ZnPtNi₂N (No. 123) / DFT (PBEsol) / compression modulus 214 GPa